Computed values

FeCo6Pt in P4/mmm, #123, (110) biaxial strain, ε = -1.5% / DFT (PBE) / computed band gap 0.0 eV